Simulation summary

formula & space group & case & theory & remark & result & experiment \\
\hline
Li$_2$RhAlO$_4$ & P$\bar{3}$m1, trigonal & - & AM05 & - & electron effective mass 0.90 m_e & - \\
wurtzite indium monoarsenide & P6$_3$mc, hexagonal & +1.5% biaxial strain in the (0001) plane & PET-OMAD-S (machine-learned potential) & - & lowest zone-center optical phonon frequency (negative if imaginary) 39.09 cm-1 & - \\
cotunnite-type cadmium difluoride & - & - & PBE & - & theoretical density 6.403 g/cc; average nearest-neighbor distance 2.293 angstrom; a-axis length 5.862 angstrom; lattice parameter b 3.693 angstrom; length of lattice vector c 7.208 angstrom; ⟨d⟩ from the Cd site to its 7 NNs 2.348 angstrom & CdF2 (Fm-3m): density = 6.33 g/cm³ (298 K) \\
antifluorite disodium telluride & - & - & AM05 & - & calculated electronic band gap 2.08 eV & - \\
MgZrO3 & Cm & -2.4% biaxial strain in the (001) plane & rigid-ion Morse (force field) & - & strain energy 12.21 meV atom⁻¹; average in-plane normal stress (+ tensile, − compressive) -6.831 GPa & - \\
SnSSe & Cm & +1.6% biaxial strain in the (001) plane, other dimensions held & HSE06@PBE & - & calculated minimum direct energy gap 1.599 eV & - \\
copper cobaltite spinel & - & - & PBEsol & doubtful & density of states within about 0.4 eV of the Fermi energy 0.614 states/eV per atom; near-E$_F$ spin polarization -41.61 %; largest atomic spin magnetic moment 0.268 μB & - \\
ordered CdSe$_{0.5}$Te$_{0.5}$ & P3m1, trigonal & - & PBEsol & - & elastic stiffness constant C$_{33}$ 75.59 GPa; elastic stiffness constant C$_{44}$ 11.73 GPa; ν$_{VRH}$ 0.361; longitudinal wave velocity of the polycrystalline aggregate 3.355 km s⁻¹; transverse wave speed c$_T$ in a polycrystalline solid 1.564 km s⁻¹; elastic Debye temperature θ$_D$ 166.6 K & - \\
cubic perovskite lanthanum aluminium oxide & - & +4.5% biaxial strain in the (111) plane, other dimensions held & PBE+D3(BJ) & - & electron effective mass 0.64 m_e & - \\
PtNiSi2 & Pmc21 & - & PBE & - & density of states within about 0.2 eV of the Fermi energy 0.248 states/eV per atom & - \\
tungsten mononitride & P$\bar{6}$m2, hexagonal & on the lattice of TaN & PET-MAD-S 1.6 (machine-learned potential) & without LO-TO splitting & highest optical phonon frequency at Γ 391 cm-1 & - \\
GaScAl$_2$O$_6$ & I$\bar{4}$2m, tetragonal & - & RPBE & - & calculated minimum direct energy gap 2.129 eV & - \\
ordered Ta$_{0.25}$Nb$_{0.75}$P & Pmmm, orthorhombic & - & rSCAN & - & atomic volume 16.1 Å3/atom & - \\
NbMoN$_2$ & P$\bar{3}$m1, trigonal & - & PBE & - & density of states within about 0.2 eV of the Fermi energy 0.399 states/eV per atom & - \\
In$_2$GaAl$_2$As$_5$ & Cm, monoclinic & - & PBEsol & - & calculated electronic band gap 0.55 eV & - \\
BiSbTe$_4$ & Pmn2$_1$, orthorhombic & - & optB86b-vdW & - & density of states within about 0.4 eV of the Fermi energy 0.700 states/eV per atom & - \\